When Cd2SSe [No. 141] is calculated with PET-OMat-S (machine-learned potential), the enthalpy of formation is -0.49 eV/atom.

When Ti3Ir4 [No. 139] is calculated with GGA-PBEsol, the enthalpy of formation is -0.46 eV/atom.

When GeTeSe [P-3m1] is calculated with HSE (remark: doubtful: it includes the strain energy of another functional's geometry), the enthalpy of formation is 0.02 eV/atom.

We ran r²SCAN on Ru4Cu2NiAl7 [No. 12] (remark: doubtful: it includes the strain energy of another functional's geometry) and found that its enthalpy of formation is -0.64 eV/atom.

When VW2 [P21/m] is calculated with GGA-PBEsol, the enthalpy of formation is -0.06 eV/atom.

We ran r2SCAN+SOC on SrLi2Pt [Cmcm] (remark: doubtful: it includes the strain energy of another functional's geometry) and found that its enthalpy of formation is -0.46 eV/atom.

We ran r²SCAN on NbCo2Ge [No. 225] and found that its enthalpy of formation is -0.23 eV/atom.

When LiVC2O6 [No. 148] is calculated with WC (remark: doubtful: it includes the strain energy of another functional's geometry), the enthalpy of formation is -1.77 eV/atom.

When Sr2Ta3O8 [No. 12] is calculated with LDA (remark: doubtful: it includes the strain energy of another functional's geometry), the enthalpy of formation is -3.16 eV/atom.

When MoPt2 [P6/mmm] is calculated with MACE-MPA-0 (machine-learned potential), the enthalpy of formation is -0.19 eV/atom.

We ran r²SCAN on Hg2MgTe3 [No. 164] and found that its enthalpy of formation is -0.31 eV/atom.

We ran GGA-PBEsol on PdMoO4 [P2/c] and found that its enthalpy of formation is -1.40 eV/atom.

We ran LDA on ZrMoSi [No. 139] (remark: doubtful: it includes the strain energy of another functional's geometry) and found that its enthalpy of formation is -0.66 eV/atom.

We ran GGA-PBEsol on Na2US3 [No. 12] and found that its enthalpy of formation is -1.34 eV/atom.

When WHfS2Se2 [No. 156] is calculated with LAK (remark: doubtful: it includes the strain energy of another functional's geometry), the enthalpy of formation is -0.98 eV/atom.

When Mg2CdI6 [C2/m] is calculated with PBEsol+D3(BJ) (remark: doubtful: it includes the strain energy of another functional's geometry), the enthalpy of formation is -1.28 eV/atom.